HfZrO4 [Pc], N on O's site next to Sr on Hf's site, polar orthorhombic phase, Hf and Zr in alternate (001) planes, charge +1, on the O site with 2 Hf at 2.04 to 2.13 Å and 1 Zr at 2.17 Å, atom: Sr with 7 O at 2.27 to 2.81 Å and 1 N at 2.41 Å, part of the defect
functional: HSE06 ΔSCF on r2SCAN geometries
remark: such values missed their lab check, which had only other elements
Sr 3d core-level shift with respect to Sr_Hf in the -2 charge state: 1.25 eV

monoclinic HfO2 [P21/c], Sr on Hf's site next to W on Hf's site, charge 0, atom: Sr with 7 O at 2.27 to 2.49 Å, part of the defect
functional: PBEsol ΔSCF on r2SCAN geometries
remark: such values missed their lab check, which had only other elements
Sr 3d core-level shift with respect to Sr_Hf in the -2 charge state: 0.62 eV

hexagonal lanthanum oxide, complex formed by a Sr atom occupying a La lattice site and an Y atom occupying a La lattice site (SrLa–YLa), charge -1, atom: Sr with 7 O at 2.44 to 2.90 Å, part of the defect
functional: PBEsol ΔSCF on r2SCAN geometries
remark: such values missed their lab check, which had only other elements
Sr 3d core-level shift with respect to Sr_La in the -1 charge state: 0.04 eV